DFT results

Within HSE06 hybrid DFT, interstitial O in the near-interface region of the Al₂O₃/As-terminated In₀.₅Ga₀.₅As(001) system (5.2 Å into the amorphous Al2O3 from interface 2, the lower As-terminated (001) face of In0.5Ga0.5As against Al2O3, bonded to 3 Al at charge -2) (remark: one site in one model; shallow levels aren't counted) is found to have a charge state stable throughout the band gap of In₀.₅Ga₀.₅As of -2 e.
Within HSE06 hybrid DFT, Mg on Al's site next to Mg on Al's site in α-Al2O3 (space group R-3c) (charge -1, spin 1/2, about C1 symmetry, nucleus: O with 4 Al at 1.87 to 2.02 Å, 2.51 Å from the atom with the most spin) is found to have an a_iso(¹⁷O) of -16.0 MHz, an axial component of the ¹⁷O hyperfine tensor, (A∥ − A_iso)/2 of -20.7 MHz, a Voronoi atomic spin population ρ of 0.117 electrons, a s-orbital spin population in the atom's PAW sphere of 0.003 electrons and a site-projected net spin of p character (PAW sphere) of 0.105 electrons.
Within r2SCAN+rVV10, the band of the torsion of OH bonded to Si (one mode per cell) at the reacting site before the step Hf-O-H* + SiMe3(NMe2) → Hf-O-SiMe3* + HNMe2 (earlier: HfCl4 binds at O-H and loses Cl as HCl, then H2O replaces the grafted group's Cl with OH, releasing HCl (three times)) on α-cristobalite SiO2(101) with 4.9 single silanols per nm² (1.6 nm² cell) (remark: not checked against measurements) is found to have an IIR per cell (E ⊥ surface) of 19 km/mol.
A Ga atom (with a share of the trapped electrons; neighbours O at 1.88, 1.90 and 1.94 Å; nearest metal Zn at 2.53 Å; 1.61 Å from the defect) at an O vacancy (charge 0; the missing O was bonded to 1 Ga and 3 Zn; nearest metals Ga at 1.6 Å, Zn at 1.6 Å, Zn at 2.1 Å, Zn at 2.4 Å and Ga at 3.4 Å) in amorphous In-Ga-Zn-O (In:Ga:Zn = 1:3:6) was studied in r2SCAN ΔSCF (remark: not checked against measurements; a learned potential made the glass), where its Ga 2p XPS binding energy shift vs. the mean over Ga atoms in the defect-free film equals -0.57 eV.
CHCHCHCHCO on Pt(111) was studied in RPBE//rev-vdW-DF2 (remark: the same calculation in rev-vdW-DF2 missed its lab check), where its formation energy (gas-phase references: CH₄, H₂O, H₂) equals 7.11 eV.
the gas-phase ligand exchange SiHCl3 + In(CH3)3 → SiCl3CH3 + InH(CH3)2 was studied in ωB97X-D3(BJ), where its reaction entropy ΔSr (298 K, 1 bar) equals -14.8 J/(mol K) and its ΣZPE(products) − ΣZPE(reactants) equals -1.9 kJ/mol.
Within r2SCAN meta-GGA, Si on Al's site in NiAl (space group Pm-3m) (CsCl type structure, 108-site supercell) (remark: not checked against measurements) is found to have a site preference energy (by which it's more stable than Si on Ni's site, with the chemical potentials of the host's elements equally far below the pure elements') of 1.76 eV.
Within PBEsol on r2SCAN geometries, substitutional K on the W site in amorphous Ta₄₀W₃₅Si₂₅ (averaged over sites) (remark: not checked against measurements; a learned potential made the glass; only 2 sites gave a value) is found to have a substitutional defect formation energy (bulk K and bulk W reservoirs) of 5.49 eV.
Within r2SCAN meta-GGA, migration of Si along a Σ3 [11̄0](112) symmetric tilt grain boundary in fcc-Rh (remark: this method missed its lab check) is found to have an E(substitutional Si) − E(most stable Si state there) of 0.00 eV, a relative energy of the substitutional Si–vacancy pair on Rh sites, referenced to the most stable Si state there of 1.28 eV and a relative stability of the Si interstitial/interstitialcy (energy above the lowest-energy Si state there) of 0.37 eV.
Within ωB97X-D3(BJ), the encounter complex in the gas-phase protolytic reaction of WOCl₄ with CH₃SH yielding WO(CH₃S)Cl₃ and HCl (singlet state) is found to have a H-Cl bond distance (bond that forms during the reaction) of 2.97 Å and a Mayer bond order of the H–Cl bond formed in the reaction of 0.00.
An O atom (bonded to C, and to Ge of the surface) of intact adsorbed EtCOOH on bare Ge(100) in the p(2×2) buckled-dimer reconstruction (adsorbate coverage of 0.78 per nm²) was studied in HSE06 ΔSCF on r2SCAN+rVV10 geometries (remark: not checked against measurements; less sure, as electrons probably drifted into a level that the hole pulls down), where its core-level O 1s binding-energy shift relative to O bonded to C in gaseous EtCOOH equals -0.20 eV.
Random substitution of aluminum by titanium in IrAl (space group Pm3̄m) (11.8 defects per 100 lattice sites, i.e. 24% of the Al sublattice) was studied in GGA-PBEsol (remark: a cell changed shape, which a film might not allow), where its typical spacing from one titanium atom to the closest other titanium atom equals 3.01 Å, its typical distance d(Ti–Al) to the closest Al atom equals 2.91 Å, its typical distance d(Ti–Ir) to the closest Ir atom equals 2.61 Å, its typical spacing from one aluminum atom to the closest other aluminum atom equals 2.91 Å, its typical distance d(Al–Ir) to the closest Ir atom equals 2.60 Å and its typical spacing from one iridium atom to the closest other iridium atom equals 2.91 Å.
Within LAK on r2SCAN geometries, a Zn atom (bonded to 4 O; 3.75 Å from the defect) at an O vacancy (charge 0; the missing O was bonded to 1 Ga and 3 Zn; nearest metals Zn at 1.4 Å, Zn at 1.8 Å, Zn at 1.8 Å, Ga at 3.2 Å and Zn at 3.2 Å) in amorphous GaZnO_x (Ga/Zn = 1/2) (remark: such values missed their lab check; a learned potential made the glass; includes a lasting rearrangement of the glass) is found to have a ⁶⁷Zn quadrupolar coupling constant C_Q of 34.3 MHz.
Within r2SCAN meta-GGA, an O atom (bonded to 4 Zn; 2.97 Å from the defect) at interstitial H (charge -1; as H on metal; nearest metals Zn at 1.7 Å, Zn at 1.7 Å, Zn at 2.5 Å, Zn at 2.7 Å and In at 3.0 Å) in amorphous In-Ga-Zn-O (In:Ga:Zn = 2:1:3) (remark: such values missed their lab check; a learned potential made the glass; usually not the lowest form at this charge; includes a lasting rearrangement of the glass) is found to have a ¹⁷O C_Q of -2.80 MHz and an asymmetry ηQ of the quadrupole coupling tensor of 0.27.
An O atom (neighbours In at 2.05 Å (which has 5 O), In at 2.13 Å (6 O), In at 2.17 Å (6 O)) in amorphous InGaO_x (In/Ga = 2/1) (pristine, quenched model 6, 1 eV broadening, energies calibrated against the measured ZnO peak) was studied in r2SCAN with half a core hole (remark: not checked against measurements; a learned potential made the glass), where its oxygen K-edge photoabsorption cross section at peak 1 of 2 equals 1.08 Mb and its σ_peak (O K-edge, 2nd of 2 peaks) equals 1.14 Mb.
a Ga vacancy near the Si₃N₄/Al₀.₂₅Ga₀.₇₅N interface, polar faces (5.8 Å into the Al₀.₂₅Ga₀.₇₅N from interface 1, the metal face, (0001), of Al₀.₂₅Ga₀.₇₅N against Si₃N₄, site bonded to 4 N) was studied in HSE06 hybrid DFT (remark: one site in one model; this method missed its lab check), where its vertical CTL from q = 0 to q = -1 with respect to the Al₀.₂₅Ga₀.₇₅N VBM equals 2.04 eV, its ionic relaxation energy in charge state -1 after a vertical transition from charge state 0 equals 0.53 eV, its vertical CTL from q = -1 to q = 0 with respect to the Al₀.₂₅Ga₀.₇₅N VBM equals 0.96 eV, its ionic relaxation energy in charge state 0 after a vertical transition from charge state -1 equals 0.54 eV and its configuration coordinate displacement ΔQ for the 0/-1 transition equals 1.9 amu^½ Å.
Within optB86b-vdW on r2SCAN geometries, vacancy-assisted Zr migration in titanium diboride (space group P6/mmm) (occupying the Ti lattice site, associated with a missing Ti atom) (remark: not checked against measurements; activation energies built on it missed their lab check) is found to have a barrier to migration parallel to the (001) plane of 6.25 eV, an upper bound on the migration barrier for three-dimensional diffusion of 10.82 eV and a highest saddle-point energy for solute jumps, relative to the most stable solute–vacancy pair of 6.25 eV.
A Hf atom (bonded to 7 O at 1.99 to 2.43 Å; 4.0 Å from the defect's centre; 0.4 Å into the amorphous HfO2 from the interface) at a Ga vacancy with added 2 H (charge +2; spin moment 1 μB; 2.3 Å into the amorphous InGaZnO4 from the interface) in a stack of amorphous HfO2 on amorphous InGaZnO4 was studied in HSE06 ΔSCF (remark: atoms' shifts narrowly missed their lab check; one small model of the interface; the mean of any spin-split line; includes a wider rearrangement of the stack; atoms move off their sites; the frozen core made Hf's shifts 21% too large in test molecules), where its Hf 4f binding energy shift with respect to the same atom without the defect equals 0.14 eV.
An ordered monolayer of the thiol C4H10S (R-SH → RS* + H*, R = butyl, H* on a surface anion) on clean RuO₂(110) surface was studied in r2SCAN+rVV10 on rev-vdW-DF2 geometries (remark: not checked against measurements; r2SCAN+rVV10's magnetism here may be an artefact; a small difference, which magnifies errors; at one density or more, without spin, though the layer may be magnetic), where its differential reaction energy per molecule from 2.55 to 3.40 molecules/nm² (negative = favorable) equals -1.6 eV and its differential reaction energy per molecule from 3.40 to 5.10 molecules/nm² (negative = favorable) equals -1.9 eV.
Within r2SCAN+rVV10, a neutral In atom on Si's site in clean Si(001)-2×1, with its top layer of P (2.36 nm² cell) (remark: its k-points omit Γ, so the gap may be too wide) is found to have a highest occupied level of the slab (with In in the fourth atomic layer (under a dimer row), relative to vacuum) of -5.75 eV, a lowest unoccupied level of the slab (with In in the fourth atomic layer (under a dimer row), relative to vacuum) of -5.61 eV, a highest occupied level of the slab (with In in the sixth atomic layer, relative to vacuum) of -5.78 eV and a lowest unoccupied level of the slab (with In in the sixth atomic layer, relative to vacuum) of -5.67 eV.
Vacancy-assisted Sn migration in vanadium mononitride (space group P6̄m2) (occupying the V lattice site, associated with a missing V atom) was studied in optB86b-vdW on r2SCAN geometries (remark: the same calculation in r2SCAN missed its lab check; a structure wasn't relaxed in its final electronic state), where its activation energy of diffusion at a fixed vacancy concentration equals 2.07 eV.
Within r2SCAN with half a core hole, an O atom (neighbours Ga at 1.87 Å (which has 4 O), In at 2.09 Å (6 O), In at 2.12 Å (5 O)) in amorphous InGaZnO4 of low density (4.75 g/cm³) (defect-free, quenched sample 5, 1 eV broadening, energy scale calibrated to ZnO's measured peak) (remark: such values missed their lab check; a learned potential made the glass) is found to have an O K-edge absorption onset at a cross section of 0.25 Mb of 531.53 eV, a spectral centroid Ec of the oxygen K-edge absorption in the range 528 to 548 eV of 538.83 eV, an energy position of peak 1 of 4 in the O K-edge X-ray absorption near-edge structure of 533.2 eV, an O K-edge absorption peak energy (2nd of 4 peaks) of 536.0 eV, an O K-edge photoabsorption peak location (no. 3 of 4) of 538.1 eV and a X-ray absorption peak energy Ep (O K edge, 4th of 4 peaks) of 546.6 eV.
Within GGA-PBEsol, the band of the scissor of NH2 bonded to Si (one mode per cell) at the reacting site after the step N-H* + HfCl4 → N-HfCl3* + HCl on β-Si₃N₄(0001) functionalized with NH₂ at 6.0/nm² and NH at 6.0/nm² (slab model with a cell area of 1.5 nm²) (remark: such values missed their lab check in r2SCAN+rVV10; the product may have lower forms) is found to have a ν̃_harm of 1475 cm-1.
Within r2SCAN meta-GGA, aluminum nitride (space group P6₃mc) (WZ, [21̄1̄0] compression, other σij = 0) (remark: past the first instability in r2SCAN) is found to have a stored elastic energy at 14% strain in compression of 301.1 meV per atom.